- Sr2CaNi3O6 (space group Fmmm): PBE+U magnetic moment 0.0 μB per atom
- Hf2Nb2WC5 (space group R3m), +0.8% biaxial strain in the (0001) plane: MACE-MPA-0 (machine-learned potential) volume 12 Å³ per atom
- Pd₅VAs (space group P4/mmm, No. 123): r2SCAN magnetic moment 0.3 μB per atom
- NiPd₂Mn (space group P4/mmm, No. 123): PBEsol (remark: not the ground state) density of states within about 0.2 eV of the Fermi level 1.222 states/eV per atom, mean Fermi velocity 2.517 10⁵ m/s, spin polarisation near the Fermi level -47.41 %, shear modulus (Hill average) 59.78 GPa, Young's modulus (Hill average) 160.9 GPa, elastic constant C11 263.6 GPa
- CoRh₄Mo₃ (space group Cmm2, No. 35): PBEsol density of states within about 0.2 eV of the Fermi level 1.097 states/eV per atom, shear modulus (Hill average) 115.8 GPa, Young's modulus (Hill average) 305.4 GPa, Poisson's ratio (Hill average) 0.319, longitudinal speed of sound in a polycrystal 6.179 km/s, transverse speed of sound in a polycrystal 3.185 km/s
- AuAgCs₂S₂ (space group Ama2, No. 40): optB88-vdW (remark: doubtful: it includes the strain energy of another functional's geometry) energy relative to the P-6m2 order with 0% unlike pairs 4.366 meV/atom
- TiMn₂ZnO₆ (space group R3, No. 146), +0.75% biaxial strain in the (0001) plane: PET-OMat-S (machine-learned potential) volume 11 Å³ per atom
- Mg3LiAg2 (space group P4/mmm): SevenNet-0 (machine-learned potential) (remark: without LO-TO splitting) highest zone-center phonon 285 cm⁻¹